DFT results

Calculations on an O vacancy with one H 4.1 Å away (charge 0; as H on metal; the missing O was bonded to 1 In, 1 Ga and 1 Zn; the metals nearest to the vacant site are In at 2.2 Å, Zn at 2.3 Å, In at 2.5 Å, Zn at 2.5 Å and Zn at 3.2 Å) in a-InGaZnO4 (cooling rate 3 K/ps) with LAK on r²SCAN geometries (remark: not checked against measurements; a learned potential made the glass; the structure isn't a minimum in HSE06; it may ionize in a larger cell; this form is never the stable one in HSE06) yield a second-moment width √M_2 of the full In, Ga and H ESR hyperfine envelope of 236.0 mT, a second-moment width √M_2 of the full In, Ga and H ESR hyperfine envelope omitting the nucleus with the largest share of M_2 of 64.9 mT and a spin PR (fraction of the ~170-atom supercell) of 0.079.